| Crystal | Space group | Case | Functional | Remark | Result |
|---|---|---|---|---|---|
| a free-standing (001) film of 6 cation layers cut from polar orthorhombic (Pca21) ZrO2 | - | polar axis c, at +1.5% biaxial strain, bare, faces named by its polarization as cut | PBEsol on r2SCAN+rVV10 geometries | not checked against measurements; the film left that phase as it relaxed, and what it became depends on the search | (E_slab − N·E_bulk)/(2A), with E_bulk at the same strain as the slab 1.341 J/m^2; energy difference ΔE relative to the undeformed monoclinic (P21/c) bulk crystal 462.2 meV per cation; vacuum level step across the film (positive-polarization side minus negative-polarization side) -0.01 eV |
| cyclo[CH2CHCHCHCHCHCHCH]_ads → cyclo[CHCHCHCHCHCHCHCH]_ads + H_ads at the copper (111) surface | - | - | rev-vdW-DF2 | - | d(C–H) at the transition state for the bond being cleaved 1.56 Å; magnitude of the TS imaginary frequency with the slab atoms held fixed 1007 cm⁻¹; net Bader charge of the adsorbate at the transition state -0.47 e; ΔZPE‡ (forward) -0.19 eV |
| Si(100)(2×1) with 0.5 ML OH and 0.5 ML H paired on each dimer, with OH confined to one side of the row | - | reacted C2H4 (inserted into a surface Si-Si bond), areal coverage of 0.85 per square nanometer | r2SCAN on r2SCAN+rVV10 geometries | other products may be lower | adsorbate-induced vacuum level shift relative to the adsorbate-free surface -0.18 eV |
| clean Mo(110) surface | - | reaction Mo(CO)6 → Mo(CO)5* + CO* at a full inhibitor layer of trimethoxy(phenyl)silane (bound by SiPh(OMe)3 → SiC9H13O3* + ½ H2; 1.3 per nm²), 1.54 nm² of surface per supercell | optB88-vdW//r2SCAN+rVV10 | not checked against measurements | ΔE_rxn (separated reactants → adsorbed products) -3.18 eV |
| GaN | F-43m | interstitial Na at the intrinsic stacking fault on (111), charge +1 | HSE06 on r2SCAN geometries | not checked against measurements | minimum segregation energy over sites in the planar fault, for the side of the polar fault on which the defect has the lower energy, negative if bound to the fault -0.830 eV |
| amorphous HfO2 with 6.7 OH per 100 Å² of surface | - | methoxo(methyl)bis(methylcyclopentadienyl)hafnium adsorbed on a full inhibitor layer of bis(dimethylamino)dimethylsilane (bound by SiMe2(NMe2)2 + H* → SiC4H12N* + C2H7N; 1.7 per nm²), less one molecule per cell,, lateral cell area 1.19 nm², under 10 Pa of gas | transition-state theory on HSE06-D3(BJ)//r2SCAN+rVV10 | not checked against measurements; one patch of a glass that a learned potential made; with estimated vibrations | log10 of the equilibrium fractional coverage by the intact molecule at 250 °C, ignoring reactions -0.2 |
| stepped (000-1) surface of 4H-SiC (bilayer step height), all other surface sites capped by H | - | reaction F* + H* → HF(g) (recombinative desorption) at an atom of a step's edge and a top atom bonded to it (Si-F and C-H), slab model with a 2.62 nm² lateral cell | r2SCAN+rVV10 | the saddle may be that of another motion | d(F–H) at the TS (bond formed) 0.94 Å; transition-state interatomic distance of the C–H bond broken in the reaction 3.59 Å; transition-state interatomic distance of the Si–F bond broken in the reaction 4.50 Å; lower bound on the imaginary frequency of the transition state 28 cm⁻¹ |
| the reaction CH3NC* → CH3N* + C* on Al-terminated γ-TiAl(110) | - | - | harmonic transition-state theory on r2SCAN+rVV10//rev-vdW-DF2 | the same calculation in rev-vdW-DF2 missed its lab check on barriers; the slab's lower magnetic state isn't used | log10 of the forward rate coefficient in s⁻¹ at 200 °C 4.6; log10 of the forward rate coefficient in s⁻¹ at 300 °C 6.1; log10 of the forward rate coefficient in s⁻¹ at 400 °C 7.1; log10 of the backward rate constant in site⁻¹ s⁻¹ at 300 °C and unit coverages -2.2 |
| gas-phase reaction NbF4(OH) → NbF4 + OH | - | - | PBE0-D3(BJ) | not checked against measurements | bond dissociation enthalpy, ΔH_298 407.9 kJ/mol; ΔS of reaction at T = 298 K and p = 1 bar 153 J/(mol K) |
| amorphous Si3N4 with 4.3 NH2 and 4.3 NH per nm² | - | reaction OctSH → C8H17S* + H* (by S-H scission, opening one of the surface's Si-N bonds; OctSH = 1-octanethiol), 2.33 nm² cell | r2SCAN+rVV10 | its edge-sharing tetrahedra may be unusually reactive; one patch of a glass that a learned potential made; the slab has a lower form | newly formed H-N bond length in the product 1.01 Å; newly formed S-Si bond length in the product 2.16 Å |
| α-AlF3(01-12) at the pentacoordinated surface site | - | reaction Al* + 3 F* + 3 Ga(NMe2)3(g) → Al vacancy + Al(NMe2)3(g) + 3 GaF(NMe2)2(g) at a top Al atom (originally bonded to 5 F), periodic surface cell, 1.92 nm² in area | HSE06-D3(BJ)//r2SCAN+rVV10 | r2SCAN+rVV10 missed its lab check on which materials etch | ΔE_overall per atom removed 6.16 eV |
| a-InGaZnO4 model prepared by cooling at 3 K/ps | - | In atom (neighbours O at 2.05, 2.09, 2.12, 2.21, 2.40 and 2.42 Å; nearest metal Zn at 3.12 Å; 3.22 Å from the defect) at interstitial H (charge 0; as H on metal; nearest metals Zn at 1.8 Å, Ga at 2.2 Å, Zn at 2.4 Å, Zn at 2.6 Å and Ga at 2.7 Å) | LAK on r2SCAN geometries | a learned potential made the glass; the isotropic part lacks core polarization; this form is never the stable one in HSE06 | ¹¹⁵In Fermi contact hyperfine coupling -42.9 MHz; smallest-magnitude principal value of the ¹¹⁵In hyperfine tensor -41.2 MHz; second-strongest principal hyperfine coupling to the indium-115 nucleus -42.1 MHz; ¹¹⁵In HFCC (largest-magnitude principal component) -45.2 MHz |
| bare Ru(0001) | - | reaction [C4H9S]* + HfI4 → I* + [C4H9S]HfI3 at a full inhibitor layer of butanethiol (bound by BuSH → C4H9S* + ½ H2; 5.7 per nm²), less one molecule per cell,, 1.57 nm² cell | optB88-vdW//r2SCAN+rVV10 | not checked against measurements; the separated products may be too high | E(separated products) − E(separated reactants) 0.33 eV |
| Y-doped ferroelectric orthorhombic HfO2 (Pca2_1, 12.5% of cation sites) with charge-compensating vacancies on 3.12% of the O sites and the dopants successively filling adjacent cation planes perpendicular to the a axis | - | unstrained Hf28Y4O62 supercell | r2SCAN meta-GGA | - | unit-cell parameter a 5.253 Å; b 5.085 Å; c-axis lattice parameter 5.103 Å |
| H interstitial in amorphous Ga2O3 | - | mean over samples, Fermi level at the conduction band minimum, against ½H2 | HSE06 (relaxed in HSE06) | a learned potential made the glass; the activation energy is too high, to judge by measurements | E_form,min + E_mig (long-range), charge +1 1.22 eV |
| gaseous C7H6F2N (SMILES Nc1ccc([C](F)F)cc1) | - | - | ωB97M-V//ωB97X-D3(BJ) | not checked against measurements | adiabatic electron affinity EA_ad 0.83 eV |
| polar Pca2₁ phase of HfO2 with 3.12 cat.% Mg and compensating vacancies on 1.56% of O sites | - | (001) film, -1% biaxial strain, Hf31MgO63 SQS cell, homogeneous polarization switching via the tetragonal phase | r2SCAN+rVV10 | this method missed its lab check; real films switch at far lower fields | intrinsic E_c from the steepest slope of the path (forward) 16.8 MV/cm; E_c,int from the path's maximum slope, backward direction 14.8 MV/cm |
| gaseous SnFCl | - | name: chlorofluorotin | binary-encounter-Bethe (BEB) theory on Hartree-Fock orbitals with an ωB97M-V threshold | not checked against measurements | Maxwellian EII rate coefficient at kT_e = 2 eV 1.6e-16 m³/s; Maxwellian EII rate coefficient at kT_e = 3 eV 1.4e-15 m³/s; Maxwellian EII rate coefficient at kT_e = 5 eV 1e-14 m³/s; Maxwellian EII rate coefficient at kT_e = 10 eV 5.3e-14 m³/s |
| methylated amorphous SiO2 (a model of SiOCH), with 2.8 Si-CH3 and 1.4 OH per nm² | - | reaction O-H* + Ru(tmm)(CO)3 → O-Ru(CO)3(tmm·H)* (Ru(tmm)(CO)3 = tricarbonyl(trimethylenemethane)ruthenium) at a full inhibitor layer of acetic acid (bound by AcOH + OH* → C2H3O2* + H2O; 0.7 per nm²), 1.45 nm² cell | rev-vdW-DF2//r2SCAN+rVV10 | not checked against measurements; one patch of a glass that a learned potential made; the slab may have a lower form | E_TS − E(separated reactants) 2.07 eV; transition-state energy relative to the adsorbed state 2.53 eV; change in transition-state energy on inhibition, inhibited minus uninhibited, most favourable site on each surface 1.60 eV; ΔE_rxn (separated reactants → adsorbed products) 1.17 eV |
| interstitial F in amorphous In-Ga-O with an In/Ga atomic ratio of 1/2 | - | defect charge -1, fluoride anion with one Ga–F bond of 2.01 Å and two In–F bonds of 2.21 and 2.30 Å | r2SCAN meta-GGA | a learned potential made the glass | highest harmonic wavenumber of the defect with the host atoms frozen 396 cm⁻¹; QTAIM charge of that F atom -0.79 e |
| amorphous In-Ga-Zn oxide (In:Ga:Zn = 3:1:2) | - | In atom (with a share of the trapped electrons; neighbours O at 2.10, 2.24 and 2.34 Å; nearest metal Zn at 2.96 Å; 3.68 Å from the defect) at interstitial H (charge -1; as a hydroxyl; nearest metals Zn at 2.4 Å, Zn at 2.4 Å, In at 2.6 Å, In at 2.7 Å and In at 2.9 Å) | r2SCAN ΔSCF | not checked against measurements; a learned potential made the glass; the structure isn't a minimum in HSE06; it may ionize in a larger cell; metals trap two of the electrons, and in HSE06 such forms are almost never as stable as charge +1; includes a lasting rearrangement of the glass; without the cell's charged background, about 0.2 eV higher per unit of positive charge | In 3d core-level binding energy shift relative to the In average in the defect-free film -0.28 eV |
| reaction Al(N(CH3)2)2(iPr-amd)* → Al(N(CH3)2)2* + iPr-amd* on Al/Ni-terminated NiAl(110) | - | iPr-amd: N,N'-diisopropylacetamidinate | RPBE//rev-vdW-DF2 | this method puts whole depositions too far uphill | reaction energy with each species adsorbed separately 0.06 eV |
| Nb2Cl10(s) → Nb2Cl10(g) | - | molecular crystal, SG C2/m, 3 f.u./primitive cell | r2SCAN+rVV10//rev-vdW-DF2 | the same calculation in rev-vdW-DF2 missed its lab check on differences between like compounds | electronic energy change on sublimation (no vibrational terms) 122.5 kJ/mol; sublimation enthalpy ΔH_sub at 298 K 117.5 kJ/mol |
| clean Ir(111) surface | - | surface Ir atom (bonded to H and 9 Ir; level with the adsorbate-free surface's top heavy atom; one of 2 alike) beside reacted SiH3Cl (split into ClSi (on Ir) and 3 × H (on Ir)), areal coverage of 0.98 per square nanometer | r2SCAN on r2SCAN+rVV10 geometries | other products may be lower | ground-state Bader charge of Ir -0.03 e; q_Bader(Ir) with the core hole (hole charge included) -0.18 e |